Within PBE, CaCl2-type CaBr$_{2}$ (uniaxial [010] strain of +0.5%) is found to have an electron effective mass of 0.80 mₑ. ordered Hf$_{0.5}$Ti$_{0.5}$O$_{2}$ [Cm] was studied in PBE (remark: doubtful), where its electron effective mass equals 8.00 mₑ. Within PBEsol+U, NaLiLa2Hf4O12 [P1] (remark: doubtful) is found to have an electron effective mass of 0.79 mₑ. Within PBE, CuAsF$_{4}$ [R-3m] (in the CuSbF$_{4}$ lattice) is found to have an electron effective mass of 1.33 mₑ. K2MgSnF6 [C2/m] was studied in r²SCAN+rVV10 (remark: doubtful), where its electron effective mass equals 0.89 mₑ. ordered AlP$_{0.375}$As$_{0.625}$ [Pm] was studied in LDA, where its electron effective mass equals 0.31 mₑ. ordered MoTe$_{0.5}$S$_{1.5}$ [Cm] (uniaxial [001] strain of +3%) was studied in optB88-vdW (remark: doubtful: the k-points may have missed a band edge, or a crossing of bands), where its electron effective mass equals 0.62 mₑ. rutile SnO$_{2}$ (uniaxial [100] strain of +2%) was studied in PBE+D3, where its electron effective mass equals 0.17 mₑ. Experiment gives unstrained SnO2 (P42/mnm) an electron mass of 0.3 m_e (density-of-states). Within PBEsol, ordered Cd$_{0.25}$Hg$_{0.25}$Zn$_{0.5}$Te [I-4] is found to have an electron effective mass of 0.04 mₑ. Within LDA, Na2Zn3Te4 [P-43m] (+0.5% biaxial strain in the (111) plane) is found to have an electron effective mass of 0.09 mₑ. Within PBE, Cr$_{3}$KO$_{8}$ [C2/m] (uniaxial ε_[001] = +2%, ε$_{⊥}$ = 0) is found to have an electron effective mass of 1.13 mₑ. Within LDA, Na$_{3}$PO$_{4}$ [I-42m] (in the Na$_{3}$VO$_{4}$ lattice) is found to have an electron effective mass of 0.48 mₑ.